{"formula": "a-In–Ga–Zn–O with cation ratio In:Ga:Zn = 1:4:1", "case": "O atom (bonded to 3 Ga; 3.80 Å from the defect) at an O vacancy holding one H (charge +1; as H on metal; the missing O was bonded to 1 In and 2 Ga; nearest metals Ga at 1.8 Å, Ga at 1.9 Å, In at 2.4 Å, Ga at 3.2 Å and Ga at 3.5 Å)", "xc": "HSE06 on r²SCAN geometries", "remark": "such values missed their lab check; a learned potential made the glass", "¹⁷O C_Q [MHz]": 5.96}